Calculated properties

According to binary-encounter-Bethe (BEB) theory on Hartree-Fock orbitals with an ωB97M-V threshold, gaseous MgCp(tBu) (name: (tert-butyl)(cyclopentadienyl)magnesium) (remark: not checked against measurements) has a total electron-impact ionization cross section at 50 eV of 23.6 Å², a total electron-impact ionization cross section at 70 eV of 24.7 Å², a total electron-impact ionization cross section at 100 eV of 23.7 Å², a total electron-impact ionization cross section at 200 eV of 18.5 Å², a total electron-impact ionization cross section at 500 eV of 10.7 Å² and a total electron-impact ionization cross section at 1000 eV of 6.44 Å².
According to HSE06-D3(BJ)//r2SCAN+rVV10, the reaction Hf* + 4 F* + DME(g) → Hf vacancy + HfF4(DME)(g) (DME = 1,2-dimethoxyethane) at a top Hf atom (originally bonded to 6 F; already out on the surface, 6.3 Å from its lattice site) on fluorinated (-111)-oriented slab of monoclinic HfO2 with 18.3 × 10¹⁴ fluorine atoms per cm² (for a reconstructed variant of the surface, lateral cell area 1.31 nm²) (remark: not checked against measurements; the surface has many rebuilt forms, and lower ones may exist; the surface is metastable, as it has a lower form) has an overall reaction energy per atom removed of 1.21 eV.